As$_3$NbPTa in Cm, #8; LDA (VWN) (remark: doubtful: it includes the strain energy of another functional's geometry); Nb$_2$As$_3$P–Ta$_2$As$_3$P mixing energy (C2/m endmembers as reference): -0.341 meV/atom